- α-cristobalite SiO2(101) with 4.9 Q3 silanols per nm², etch step (*NH)3SiF + CH3F(g) → (*NH)2SiF2 + *NH(CH3) (CH3F breaking the Si-N back bond; NH in place of three of the site's O neighbours), 1.63 nm² supercell: transition-state theory on r2SCAN+rVV10 (remark: this method missed its lab check on barriers) common logarithm of the reaction frequency per free site in s⁻¹ at 25 °C, gas supplied at 1 Torr -36.3, common logarithm of the reaction frequency per free site in s⁻¹ at 250 °C, gas supplied at 1 Torr -20.1, common logarithm of the reaction frequency per free site in s⁻¹ at 600 °C, gas supplied at 1 Torr -11.3, log10 of the first-order rate constant in s⁻¹ for reaction of the adsorbed reactant at 25 °C -32.2, log10 of the first-order rate constant in s⁻¹ for reaction of the adsorbed reactant at 250 °C -13.7, log10 of the first-order rate constant in s⁻¹ for reaction of the adsorbed reactant at 600 °C -3.8
- indium gallium zinc oxide in P2/m, pair made of a zinc-on-gallium antisite and a zinc-on-gallium antisite, Ga and Zn ordered in rows, charge -1, spin 1/2, about Cs symmetry, nucleus: Zn with 4 O at 1.96 to 2.00 Å, 2.0 Å from the atom with the most spin: HSE06 hybrid DFT (remark: the isotropic part lacks core polarization) isotropic hyperfine coupling constant of ⁶⁷Zn -17.6 MHz, Zn-67 anisotropic HFCC A_dip (A∥ = A_iso + 2A_dip) -1.26 MHz